DFT results

| Crystal | Symmetry | Case | Method | Electron affinity χ [eV] | observed |
|---|---|---|---|---|---|
| polar orthorhombic O2Zr(100) slab | - | t_film = 10.5 Å | LDA | 4.3 | O2Zr (phase not stated): electron affinity 2.5 eV |
| K2PtSi2(11-20) slab | P-3m1 | t_film = 8.6 Å | SCAN | 3.6 | - |
| Ge3Sn(10-10) slab | P-3m1 | 10.8 Å layer with hydrogen surface passivation | PBE | 4.0 | - |
| Na2S(110) slab | Fm-3m | t_film = 15.8 Å | HSE06@PBE | 2.0 | - |
| In3NP2 | P3m1 | (11-20) surface, 3.9 Å film | HSE06 | 3.5 | - |
| Ca3O4Sr(11-20) slab | R-3m | t_film = 5.2 Å | PBEsol | 1.8 | - |
| InAlN2 | Pna21 | (010) surface, 10.0 Å film | r2SCAN | 4.0 | - |
| Sb2Te3 | - | sheet | HSE06 | 4.3 | - |